Calculated properties

AlY (space group Pm-3m), tantalum on the yttrium site (TaY), 1 in 16
functional: HSE06
remark: doubtful: it includes the strain energy of another functional's geometry
substitution energy: 2.3 eV

I3Y2 (space group C2/m), titanium on the yttrium site (TiY) (9-fold site), 1 in 12
functional: optB86b-vdW
remark: doubtful: it includes the strain energy of another functional's geometry
substitution energy: 1.7 eV

niobium tetratelluride (space group C2/c), rhodium on the niobium site (RhNb), 1 in 6
functional: r²SCAN
remark: doubtful: it includes the strain energy of another functional's geometry
substitution energy: 2.5 eV

Al2SiO5 (space group Pnnm), Te substituting for Si, 1 in 4
functional: MACE-MPA-0 (machine-learned potential)
substitution energy: 7.6 eV

CuIrNiS4 (space group Imma), aluminum on the iridium site (AlIr), 1 in 4
functional: HSE06
substitution energy: -1.5 eV

WFeCo2 (space group P4/mmm), Zn substituting for Fe, 1 in 8
functional: SevenNet-0 (machine-learned potential)
substitution energy: 1.5 eV

GeSi3 (space group P-4m2), P substituting for Si (site 3 of 4), 1 in 24
functional: HSE06
remark: doubtful: it includes the strain energy of another functional's geometry
substitution energy: 0.5 eV

As2In4PSb (space group P-4m2), carbon on the phosphorus site (CP), 1 in 4
functional: HSE06
remark: doubtful: it includes the strain energy of another functional's geometry
substitution energy: 3.7 eV

RbPt2Se3 (space group R-3m), S substituting for Se, 1 in 12
functional: r²SCAN
substitution energy: -0.1 eV

BaCa4Pd5 (space group P4/mmm), platinum on the palladium site (PtPd) (13-fold site), 1 in 20
functional: MACE-MPA-0 (machine-learned potential)
substitution energy: -0.4 eV

CsCl-type cobalt monosilicide, lithium on the silicon site (LiSi), 1 in 16
functional: r²SCAN
remark: doubtful
substitution energy: -1.8 eV

zinc-blende InP (space group F-43m), Bi substituting for In, 1 in 16
functional: HSE06
remark: doubtful: it includes the strain energy of another functional's geometry
substitution energy: 2.1 eV

C5HfNb3W (space group R3m), titanium on the hafnium site (TiHf), 1 in 4
functional: r2SCAN-L
remark: doubtful: it includes the strain energy of another functional's geometry
substitution energy: 0.2 eV

3R-gallium monoselenide, zirconium on the gallium site (ZrGa) (site 1 of 2), 1 in 14
functional: SevenNet-l3i5+D3(BJ) (machine-learned potential)
substitution energy: -0.1 eV

α-germanium(II) selenide, cadmium on the germanium site (CdGe), 1 in 16
functional: r²SCAN
remark: doubtful: it includes the strain energy of another functional's geometry
substitution energy: -0.3 eV

zinc gallium oxide (space group I4_1/amd), silver on the gallium site (AgGa), 1 in 8
functional: WC
remark: doubtful: it includes the strain energy of another functional's geometry
substitution energy: 5.8 eV

ramsdellite titanium(IV) oxide, selenium on the titanium site (SeTi), 1 in 8
functional: PBEsol
substitution energy: 7.5 eV

InTa3 (space group Pm-3n), silver on the indium site (AgIn), 1 in 8
functional: SG4
substitution energy: 0.6 eV

MnRh2Ti3 (space group P4/mmm), zirconium on the titanium site (ZrTi) (14-fold site), 1 in 12
functional: PBEsol
substitution energy: 0.5 eV

SnPtGe (space group F-43m), Bi substituting for Ge, 1 in 8
functional: rev-vdW-DF2
remark: doubtful: it includes the strain energy of another functional's geometry
substitution energy: 0.7 eV

In3N8Sc4Y (space group Pm), oxygen on the nitrogen site (ON) (site 5 of 8), 1 in 16
functional: MACE-MPA-0+D3(BJ) (machine-learned potential)
substitution energy: -3.0 eV

Hf2Mg2Pt3 (space group R3m), cadmium on the magnesium site (CdMg) (13-fold site), 1 in 8
functional: PBEsol
substitution energy: 0.7 eV

Cu3Ge5K2O14 (space group P-1), gallium on the germanium site (GaGe) (site 3 of 3), 1 in 5
functional: r²SCAN
substitution energy: 0.4 eV

2H-niobium(IV) selenide, antimony on the selenium site (SbSe), 1 in 36
functional: rVV10
substitution energy: 1.7 eV